First-principles data

Calculations on S substituting for Cl in Sr2H2ClBr in P4mm (1 in 4) with RPBE (remark: doubtful: it includes the strain energy of another functional's geometry) yield a ΔE_sub of 2.73 eV.

Calculations on the orthorhombic PtSi (100) surface (11.3 Å slab) with GGA-PBE yield a work function of 4.97 eV. In the lab, PtSi (Pnma) shows a work function of 5.4 eV (300 K).

With MACE-MPA-0+D3(BJ) (machine-learned potential), we obtain for Al2GeSiO7 in Cm, no. 8 an average volume per atom of 10.6 Å³/atom.

With GGA-PBEsol, we obtain for Ti3VO8 in C222, no. 21 a ΔEf of -2.96 eV atom⁻¹.

Calculations on the GaAlS3 (010) surface in Cc, no. 9 (6.4 Å slab) with PW91 yield an ionization potential (IP) of 5.86 eV.

Calculations on beta-Si3N4 in P63/m with GGA-PBE yield a calculated widest gap in the density of states around EF of 4.239 eV and a calculated gap between the highest occupied and lowest unoccupied levels of 4.239 eV. As measured, Si3N4 (amorphous) has a band gap of 5.0 eV (stoichiometric).

With WC, we obtain for Au substituting for Zn (next to 3 S and 1 Se) in CdZn2S2Se in P3m1 (1 in 8) (remark: doubtful: it includes the strain energy of another functional's geometry) a ΔE_sub of 2.35 eV.

Calculations on the Cs2RbI3 (110) surface in I4/mmm, no. 139 (11.3 Å slab) with GGA-PBEsol yield an E_surf of 0.08 J/m².

With r2SCAN meta-GGA, we obtain for Nb_{Zr} (site 2 of 3) in Zr2TiN3 in P2/m, no. 10 (with 12.5% niobium) a density of states within about 0.4 eV of the Fermi energy of 0.387 states/eV per atom.

Calculations on the Ge2Sb2Te5 (010) surface in Cm, no. 8 (9.0 Å slab) with revPBE (remark: doubtful: it includes the strain energy of another functional's geometry) yield an E_surf of 0.16 J/m².

Calculations on the (001) surface of Au6Ag in C2/m (12.7 Å film) with PBE+D3 (remark: doubtful: it includes the strain energy of another functional's geometry) yield an E_surf of 1.71 J/m².

With HSE06@PBE, we obtain for neutral V_{Sn} (4-fold site) in ZrSn2GeO8 in I-4, no. 82 (24 atoms per supercell) a calculated gap between the highest occupied and lowest unoccupied levels of 1.887 eV, a total spin magnetic moment of the cell of 4 Bohr magnetons and a largest single-site spin moment (m_max) of 0.411 Bohr magnetons.

With revPBE, we obtain for Fe4NiPd3B8 in Cm, no. 8 a ΔEf of -0.19 eV atom⁻¹.

Calculations on Sn3SiGe2C6 in Cm, no. 8 with GGA-PBEsol yield a calculated minimum direct energy gap of 1.531 eV.

Calculations on SnPtS2Se2 in Pm, no. 6 with PBE+D3(BJ) (remark: doubtful: the gap is so narrow that the bands may be inverted) yield a harmonic average of the effective mass of holes over crystal directions of 0.297 m₀.

With r2SCAN+D3(BJ), we obtain for a two-dimensional crystal of α-As2Se3 (3-layer) an energy of cleavage of 0.36 J/m².